Simulation summary

Al5Ge (space group Cmmm), neutral Ge-on-Al antisite (site 1 of 3), 36-atom cell | DFT (PBEsol) | average DOS within approximately ±0.4 eV of the Fermi level 0.402 states/eV per atom
Sn$_{2}$Ga$_{3}$NiY$_{3}$ (space group P31m) | r2SCAN meta-GGA | average DOS within approximately ±0.4 eV of the Fermi level 0.440 states/eV per atom